Calculated properties

formula	space group	case	theory	result	experiment
Mo3ReS8	Pmm2	-0.5% uniaxial strain along [100]	PBE+D3(BJ)	volume per atom 17 Å³/atom	-
rock-salt CaO	Fm-3m	-	PBE	electron effective mass m* 0.57 mₑ	CaO (phase not stated): electron mass 0.68 m_e (700 to 800 K, polaron, Hall mobility)
tetragonal SmLa	P4/mmm, No. 123	-	PBEsol	magnetic moment per atom 3.2 Bohr magnetons per atom	-
hexagonal AlBNP	P-6m2, No. 187	-	HSE06@PBE	computed direct band gap 1.589 eV	-
tetragonal PbSnO₂	P4mm, No. 99	-2% axial strain in the [001] direction	PBE+D3(BJ)	volume per atom 18 Å³/atom	-
cubic Mg₃Cd	Pm-3m, No. 221	+2.4% axial strain in the [001] direction	PBEsol	average DOS within approximately ±0.2 eV of the Fermi level 0.414 states/eV per atom; average Fermi velocity 10.33 10⁵ m/s; ΔE vs. the undeformed cell 1.680 meV atom⁻¹; uniaxial stress (tension positive) 0.795 GPa	-
tetragonal Ba₂ZrPbO₆	P4/mmm, No. 123	+2.4% biaxial strain parallel to (001)	HSE06@PBE	computed bandgap energy 1.6 eV	-
monoclinic TiRuO₄	P2₁/c, No. 14	shear strain of +2.25% between the [001] and [010] directions	PBEsol	average nearest-neighbor distance 1.961 Å; shortest Ti nearest-neighbour distance 1.958 Å; largest Ti–ligand distance in the first coordination shell 2.043 Å	-